The (001) surface of Cu2InSn (space group Pmmn) (14.3 Å film) was studied in HSE, where its calculated band gap equals 0.00 eV.